{"formula": "β-N₄Si₃", "case": "B-for-Si substitution next to a C-for-Si substitution, in its lowest form at each charge", "xc": "HSE", "remark": "the supercell may bias an open shell's anisotropy; not checked against measurements", "hydrostatic strain-induced shift in formation energy for charge state q = 0 at ΔV/V = -1.5% [meV]": -290, "hydrostatic strain-induced shift in formation energy for charge state q = 0 at ΔV/V = +1.5% [meV]": 269, "ΔE_form (-2% biaxial strain, (001) plane, q = 0) [meV]": -320, "ΔE_form (+2% biaxial strain, (001) plane, q = 0) [meV]": 166, "ΔE_form (-1% strain, uniaxial stress ∥ [100], q = 0, most stable orientation) [meV]": -151, "ΔE_form (+1% strain, uniaxial stress ∥ [100], q = 0, most stable orientation) [meV]": -32}
{"formula": "ligand redistribution MoF₆(g) + TiCl₄(g) → MoClF₅(g) + TiCl₃F(g)", "xc": "ωB97M-V//ωB97X-D3(BJ)", "remark": "not checked against measurements", "heat of reaction ΔH at 298 K [kJ mol⁻¹]": 7.0, "molar Gibbs energy change on reaction at 100 °C and a pressure of 1 bar [kJ mol⁻¹]": -2.9, "molar Gibbs energy change on reaction at 200 °C and a pressure of 1 bar [kJ mol⁻¹]": -5.6, "molar Gibbs energy change on reaction at 300 °C and a pressure of 1 bar [kJ mol⁻¹]": -8.4, "molar Gibbs energy change on reaction at 400 °C and a pressure of 1 bar [kJ mol⁻¹]": -11.1}
{"formula": "gas-phase electron-impact dissociative ionization e + AlH(PH₃) → Al(PH₃)⁺ + H + 2e", "xc": "B2GP-PLYP-D3(BJ)//ωB97X-D3(BJ)", "remark": "not checked against measurements", "0 K thermochemical threshold energy [eV]": 8.21}
{"formula": "Si(100)-(2×1), with one H on each dimer atom", "case": "etch step (*Si)2(*SiH)SiH + CF2(g) → (*Si)(*SiH)SiH-CF2-*Si (CF2 inserting into the Si-Si back bond), 1.18 nm² cell", "xc": "rev-vdW-DF2//r2SCAN+rVV10", "remark": "r2SCAN+rVV10 missed its lab check on barriers", "intrinsic barrier from the adsorbed state [eV]": 0.16, "transition-state energy relative to the separated reactants [eV]": 0.00, "reverse barrier [eV]": 1.68, "effective barrier, defined as the largest rise from any state to a later state [eV]": 0.16}
{"formula": "second transition state in the aqueous oxidation of the Si-Si bond of Si(SiH3)(PH2)(OH)-SiH3 (a cluster model of silicon with phosphorus) by HO2⁻", "case": "3 further explicit waters, etchant at 1 mol/L, multistep oxidation; at this point: Si-O forms, Si-Si breaks, O-O breaks and H transfer", "xc": "ωB97M-V/SMD//B3LYP-D4", "Wiberg bond order (WBO) of the silicon–silicon bond to the leaving group": 0.66, "IAO partial charge of the central Si [e]": 0.90, "q_IAO(leaving Si) [e]": 0.26}
{"formula": "Pca2₁ HfO₂ with 12.5% Sc on cation sites, compensated by vacancies on 3.12% of O sites", "case": "stress-free, one quasi-random Hf28Sc4O62 cell", "xc": "r2SCAN+rVV10", "effective coordination number (ECN) of Sc": 6.1, "average bond distance of Sc to its bonded neighbors [Å]": 2.126, "effective coordination number (ECN) of Hf": 6.6, "average bond distance of Hf to its bonded neighbors [Å]": 2.125, "effective coordination number (ECN) of O": 3.4, "average bond distance of O to its bonded neighbors [Å]": 2.124}
{"formula": "wurtzite AlN doped with In (8.33% of all cation sites), with the dopants filling adjacent c-planes in sequence", "case": "stress-free, Al44In4N48 cell", "xc": "DFT-LDA", "remark": "the same calculation in r2SCAN+rVV10 missed its lab check", "electromechanical coupling coefficient k_t² [%]": 7.0}
{"formula": "amorphous In-Ga-Zn oxide (In:Ga:Zn = 10:1:1)", "case": "O atom (bonded to 4 In; 3.00 Å from the defect) at an O vacancy holding one H (charge +1; as H on metal; the missing O was bonded to 3 In; nearest metals In at 1.9 Å, In at 2.2 Å, In at 2.8 Å, In at 3.3 Å and In at 3.6 Å)", "xc": "r²SCAN", "remark": "not checked against measurements; a learned potential made the glass; without the cell's charged background, about 0.2 eV higher per unit of positive charge; with the core hole its sign may differ", "initial-state O 1s core-level shift (CLS) from the mean O binding energy in the defect-free film [eV]": 0.41, "ΔE_B(O 1s, initial state) with respect to the same site in the defect-free cell [eV]": 0.35}